First-principles data

SevenNet-l3i5 (machine-learned potential) run on Pb2ZrNbO6 in P4/mmm finished: heat of formation = -2.15 eV per atom
SevenNet-l3i5 (machine-learned potential) run on GeSiO4 in P2 finished: heat of formation = -2.19 eV per atom
DFT-PBE run on Si3C2Sn in P3m1, +2.4% biaxial strain in the (0001) plane, other dimensions held finished: mean nearest-neighbor separation = 2.018 Å, minimum first-shell coordination distance d_min of Sn = 2.243 Å, maximum first-shell Sn–neighbour separation r_max = 2.243 Å
DFT (LDA) run on titanium molybdenum silicide (TiMo₂Si₆) in C222 finished: heat of formation = -0.60 eV per atom
DFT (LDA) run on ordered AlTe₀.₂₅Se₀.₅S₀.₂₅ in P3m1, -0.75% isotropic strain within the (0001) plane finished: elastic strain energy = 0.972 meV per atom, direction-averaged in-plane stress σip (positive for tension) = -0.877 GPa
GFN1-xTB (tight binding) run on ordered InP₀.₂₅As₀.₅Sb₀.₂₅ in R3m, (0001) biaxial strain, ε∥ = +3%, ε⊥ = 0 finished: elastic strain energy = 17.65 meV per atom, direction-averaged in-plane stress σip (positive for tension) = 3.058 GPa
revPBE run on layered perovskite Sr2RuO4 in I4/mmm finished: density of states within about 0.2 eV of the Fermi energy = 0.446 states/eV per atom, spin polarization near EF = 17.43 %, maximum local spin moment = 0.789 μ_B
DFT-PBEsol run on PtAg₃ intermetallic in P2/m finished: density of states within about 0.2 eV of the Fermi energy = 0.351 states/eV per atom, average band velocity magnitude at EF = 7.924 10⁵ m/s
DFT-PBE run on CaTaSbO₆ in F4̄3m finished: computed direct gap Eg,dir = 2.279 eV
SevenNet-0 (machine-learned potential) run on Ag3Ni3Sn2 in P4mm finished: bulk modulus = 97 GPa
DFT-PBEsol run on Pt3PdSi4 in Pm finished: unit-cell parameter a = 5.558 Å, length of lattice vector b = 3.579 Å, unit-cell edge length c = 5.955 Å, crystallographic density Dx = 11.27 g cm⁻³, mean nearest-neighbor separation = 2.423 Å, conventional-cell β = 90.11 degrees
DFT-r2SCAN run on sodium lithium nickel fluoride (Na₂Li₃NiF₈) in C2/m finished: maximum local spin moment = 0.990 μ_B